First-principles data

Crystal; System; Theory; Remark; Result
Ru(0001), with a full layer of H in fcc hollows; (dimethylamino)trimethylsilane adsorbed, 1.01 nm² cell; r2SCAN+rVV10; -; "change in the surface-normal dipole moment per cell on adsorption, positive if its positive end is on the vacuum side 0.29 e Å; ΔΦ -0.52 eV; ZPE correction to E_ads 0.00 eV; harmonic ΔS of adsorption at 250 °C and 1 bar -168 J/(mol K)"
Cu2O(100) surface bearing 5.6 bridging OH groups per nm², representing the native oxide of copper; MoOCl4 adsorbed, 1.43 nm² periodic slab model; r2SCAN+rVV10; an electron probably moves on adsorption; "change in the surface-normal dipole moment per cell on adsorption, positive if its positive end is on the vacuum side -1.05 e Å; ZPE correction to E_ads 0.01 eV; harmonic ΔS of adsorption at 250 °C and 1 bar -175 J/(mol K)"
amorphous Si3N4 with 4.3 NH2 and 4.3 NH per nm²; HCOOH adsorbed, 1.16 nm² cell; r2SCAN+rVV10; "one patch of a glass that a learned potential made; the slab has a lower form"; "change in the surface-normal dipole moment per cell on adsorption, positive if its positive end is on the vacuum side -0.36 e Å; ZPE correction to E_ads 0.04 eV; harmonic ΔS of adsorption at 250 °C and 1 bar -176 J/(mol K)"
bare Cu(111); (ethylcyclopentadienyl)(pyrrolyl)ruthenium adsorbed, 0.88 nm² cell; r2SCAN+rVV10; "a lower, reacted state exists; crowded by its periodic images"; "change in the surface-normal dipole moment per cell on adsorption, positive if its positive end is on the vacuum side 0.85 e Å; ΔΦ -1.74 eV; ZPE correction to E_ads -0.01 eV; harmonic ΔS of adsorption at 250 °C and 1 bar -193 J/(mol K)"
non-crystalline Al2O3 with 7.2 surface OH groups per square nanometer; bis(cyclopentadienyl)dimethylhafnium adsorbed, 1.11 nm² periodic slab model; r2SCAN+rVV10; "includes a surface proton's move; one patch of a glass that a learned potential made; the slab has a lower form"; "change in the surface-normal dipole moment per cell on adsorption, positive if its positive end is on the vacuum side -0.20 e Å; ZPE correction to E_ads 0.13 eV; harmonic ΔS of adsorption at 250 °C and 1 bar -227 J/(mol K)"
hydroxylated m-ZrO2(-111) with 4.5 bridging OH/nm²; MoOCl4 adsorbed, 1.33 nm² periodic slab model; r2SCAN+rVV10; includes a rearrangement of the surface; "change in the surface-normal dipole moment per cell on adsorption, positive if its positive end is on the vacuum side -0.84 e Å; ZPE correction to E_ads 0.04 eV; harmonic ΔS of adsorption at 250 °C and 1 bar -199 J/(mol K)"
(0001) surface of wurtzite CoO bearing 5.7 bridging OH groups per square nanometre, representing cobalt native oxide; "H2O adsorbed on a full inhibitor layer of acetic acid (bound by AcOH + OH* → C2H3O2* + H2O; 5.7 per nm²), 1.40 nm² periodic slab model"; r2SCAN+rVV10; -; "change in the surface-normal dipole moment per cell on adsorption, positive if its positive end is on the vacuum side -0.25 e Å; ZPE correction to E_ads 0.09 eV"
pristine TiN(100); MoOF4 adsorbed, 1.16 nm² periodic slab model; r2SCAN+rVV10; -; "change in the surface-normal dipole moment per cell on adsorption, positive if its positive end is on the vacuum side -1.34 e Å; ΔΦ 2.04 eV; ZPE correction to E_ads 0.00 eV; harmonic ΔS of adsorption at 250 °C and 1 bar -191 J/(mol K)"
AlN(0001), with NH2 on three in four of the top Al atoms and NH3 on the rest; dicarbonyl(cyclopentadienyl)(ethyl)ruthenium adsorbed, 1.00 nm² cell; r2SCAN+rVV10; the polar slab has an unscreened field; "change in the surface-normal dipole moment per cell on adsorption, positive if its positive end is on the vacuum side 0.07 e Å; ZPE correction to E_ads 0.02 eV; harmonic ΔS of adsorption at 250 °C and 1 bar -187 J/(mol K)"
bare Mo(110) slab; hexanethiol adsorbed, 1.12 nm² periodic slab model; r2SCAN+rVV10; -; "change in the surface-normal dipole moment per cell on adsorption, positive if its positive end is on the vacuum side 0.62 e Å; ΔΦ -1.02 eV; ZPE correction to E_ads -0.01 eV; harmonic ΔS of adsorption at 250 °C and 1 bar -199 J/(mol K)"
bare W(110) slab; tricarbonyl(cycloheptatriene)molybdenum adsorbed, 1.13 nm² periodic slab model; r2SCAN+rVV10; the adsorbed molecule has a nearly broken bond; "change in the surface-normal dipole moment per cell on adsorption, positive if its positive end is on the vacuum side 0.55 e Å; ΔΦ -0.88 eV; ZPE correction to E_ads -0.18 eV; harmonic ΔS of adsorption at 250 °C and 1 bar -259 J/(mol K)"
clean NiSi(010) (Pnma setting, b the shortest axis); butanethiol adsorbed, 1.13 nm² periodic slab model; r2SCAN+rVV10; the slab has a lower form; "change in the surface-normal dipole moment per cell on adsorption, positive if its positive end is on the vacuum side 0.53 e Å; ΔΦ -0.85 eV; ZPE correction to E_ads 0.02 eV; harmonic ΔS of adsorption at 250 °C and 1 bar -180 J/(mol K)"